Simulation summary

Task: estimate the r²SCAN result for TiFeCo<sub>6</sub> in P4/mmm, tetragonal.
Answer: mean atoms-in-molecules (AIM) basin volume for Ti 8.9 Å^3, mean atoms-in-molecules (AIM) basin volume for Fe 10.5 Å^3 and mean atoms-in-molecules (AIM) basin volume for Co 11.9 Å^3